Simulation summary

tetragonal Ba3SrF4I4 [I4mm] by GGA-PBE => density 4.758 g/cm³, mean distance to the nearest neighbour 2.912 Å, lattice constant a 6.374 Å, lattice constant c 18.61 Å, mean distance from Ba to its 4 nearest neighbours 2.711 Å, mean distance from Sr to its 4 nearest neighbours 2.518 Å
monoclinic Fe2TeS3 [Pm] by GGA-PBEsol => density 6.210 g/cm³, mean distance to the nearest neighbour 2.250 Å, lattice constant a 4.627 Å, lattice constant b 3.484 Å, lattice constant c 5.574 Å, β of the conventional cell 93.13 °
rhombohedral RbAgC2N2 [R-3] by GGA-PBE => density 2.458 g/cm³, mean distance to the nearest neighbour 1.631 Å, lattice constant a 8.011 Å, lattice constant c 26.84 Å, mean distance from Ag to its 2 nearest neighbours 2.036 Å
tetragonal HfZrSiGeO8 [I-4m2] by LDA => density 6.263 g/cm³, mean distance to the nearest neighbour 1.757 Å, lattice constant a 6.591 Å, lattice constant c 6.084 Å, mean distance from Si to its 4 nearest neighbours 1.637 Å, mean distance from Ge to its 4 nearest neighbours 1.741 Å